Computed values

| crystal | space group | system | functional | result | expt. |
|---|---|---|---|---|---|
| Au3InPd4 | P-3m1, trigonal | - | PET-MAD-S 1.6 (machine-learned potential) | lowest Γ-point phonon frequency excluding acoustic modes (imaginary reported as negative) 31.44 1/cm | - |
| Pb2STe | R-3m, rhombohedral | +2% [11-20] uniaxial strain | mBJ | theoretical bandgap energy 0.9 eV | - |
| alpha-MoNa2O4 | - | +1% (001) biaxial strain | r²SCAN | mass density 3.618 g/cm^3; mean nearest-neighbour distance 1.944 angstrom; min. Mo–1NN distance 1.775 angstrom; distance from molybdenum to the furthest atom in its first coordination sphere 1.775 angstrom; perpendicular strain ε⊥ along the (001) normal -0.575 % | unstrained MoNa2O4 (cubic, H1_1 type, Fd-3m): density 3.6 g/cm³ |
| MgS2SeZn2 | P3m1, trigonal | - | HSE06@PBE | theoretical minimum direct band gap 2.868 eV | - |
| Hg4S5Sn2Te | P3m1, trigonal | at p = 2 GPa | LDA | V/N 21 Å3/atom | - |
| Hf2N4NbTi | Pmmm, orthorhombic | - | GGA-PBEsol | density of states within about 0.2 eV of the Fermi energy 0.384 states/eV per atom | - |
| C2SiTi | R3m, rhombohedral | +2% [0001] uniaxial strain | HSE06 | theoretical bandgap energy 1.9 eV | - |
| Al4SSeTe2 | P3m1, trigonal | - | SevenNet-l3i5+D3(BJ) (machine-learned potential) | lowest Γ-point phonon frequency excluding acoustic modes (imaginary reported as negative) 16.55 1/cm | - |